Calculations on an isolated slab with 8 metal-atom layers built from bulk ferroelectric Pca21 HfO2 in the (110) orientation (polar axis c, with 3 × (O replaced by NH) on each face per 36 Å² cell) with r2SCAN+rVV10 (remark: not checked against measurements) yield a surface energy (mean of both faces, relative to the crystal and free NH3 and H2O at 0 K) of 3.51 J/m², an energy relative to the bulk monoclinic (P21/c) phase and free NH3 and H2O at 0 K of 1043.5 meV per cation, an energy of the crystal that it was cut from relative to the bulk monoclinic (P21/c) phase of 44.8 meV per cation and an energy change from the bare film (per O replaced by NH, taking up NH3 and giving off H2O, negative if favorable) of 1.089 eV. With PBEsol on r2SCAN+rVV10 geometries, we obtain for a free-standing ZrO2 slab (parent phase: monoclinic P21/c, orientation: (100), cation layers: 6) (with 2 HCl taken up on each face per 28 Å² cell) (remark: not checked against measurements) a surface energy (mean of both faces, relative to the crystal and free HCl at 0 K) of -0.21 J/m², an energy relative to the bulk monoclinic (P21/c) phase and free HCl at 0 K of -61.4 meV per cation and an energy change from the bare film (per HCl taken up, negative if favorable) of -1.564 eV.